DFT results

## S2 Se2 Sn1 W1 (P3m1, #156)
revPBE results
density of states within about 0.4 eV of the Fermi energy: 0.238 states/eV per atom

## SrCuSb (P63/mmc), neutral Cu vacancy, 24-atom cell
DFT-r2SCAN results
remark: doubtful
density of states within about 0.4 eV of the Fermi energy: 0.135 states/eV per atom

## Nb1 S7 Se1 W3 (Pm, #6)
PBE+D3(BJ) results
density of states within about 0.4 eV of the Fermi energy: 0.236 states/eV per atom

## Al2 C1 N1 Zr4 (P-3m1, #164), O substituting for C (OC), 1 out of 4
optB88-vdW results
density of states within about 0.4 eV of the Fermi energy: 0.383 states/eV per atom

## ordered Hf0.25Ti0.75Si2 (C2, #5)
DFT-PBE results
density of states within about 0.4 eV of the Fermi energy: 0.274 states/eV per atom

## zirconium mononitride (ZrN) (P6_3/mmc, #194), C substituting for N (CN), C doping level: 5.56%
DFT-r2SCAN results
density of states within about 0.4 eV of the Fermi energy: 0.259 states/eV per atom

## rhenium ditelluride (ReTe2) (Pa-3, #205), Bi substituting for Te (BiTe), Bi doping level: 12.5%
optB88-vdW results
density of states within about 0.4 eV of the Fermi energy: 0.901 states/eV per atom

## NbCoCu intermetallic (Imma, #74), Mn substituting for Nb (MnNb), Mn doping level: 12.5%
DFT-PBEsol results
density of states within about 0.4 eV of the Fermi energy: 1.165 states/eV per atom
spin polarization near the Fermi level: -4.96 %
total spin magnetic moment of the cell: 6.737 μB
maximum local spin moment: 3.125 μB

## zirconium niobium molybdenum sulfide ZrNbMo4S12 (Cm, #8)
optB88-vdW results
density of states within about 0.4 eV of the Fermi energy: 0.445 states/eV per atom
mixing energy relative to NbMo2S6 and ZrMo2S6 in the Cm structure: 2.815 meV/atom

## ZrMoS4 (P-6m2), neutral Zr-on-Mo antisite, 24-atom cell
GFN1-xTB (tight binding) results
remark: doubtful: it relaxed to a cell whose proportions differ from the given one's by over 8%
density of states within about 0.4 eV of the Fermi energy: 0.405 states/eV per atom

## tin platinum selenide SnPt2Se6 (P-3m1, #164), Cl substituting for Se (ClSe) (site 1 of 3), 1 out of 24
DFT-PBE results
density of states within about 0.4 eV of the Fermi energy: 0.195 states/eV per atom

## IrCo2Ni2Al5 intermetallic (R3m, #160), Sn substituting for Al (SnAl) (next to 4 Co and 4 Ni), Sn doping level: 5%
DFT-PBEsol results
density of states within about 0.4 eV of the Fermi energy: 0.557 states/eV per atom
spin polarization near the Fermi level: -7.64 %
total spin magnetic moment of the cell: 2.444 μB
maximum local spin moment: 0.427 μB

## blue gold (AuIn2)
optB88-vdW results
remark: doubtful
density of states within about 0.4 eV of the Fermi energy: 0.315 states/eV per atom

## ZrTiN (Cmmm)
PW91 results
density of states within about 0.4 eV of the Fermi energy: 0.568 states/eV per atom

## niobium molybdenum selenide NbMoSe4 (P-6m2, #187)
DFT-r2SCAN results
density of states within about 0.4 eV of the Fermi energy: 0.377 states/eV per atom

## C1 N3 Nb1 Ti3 (R3m, #160), neutral vacancy on the Ti sublattice (VTi) (site 3 of 3), periodic cell with 32 atoms
DFT-PBEsol results
density of states within about 0.4 eV of the Fermi energy: 0.341 states/eV per atom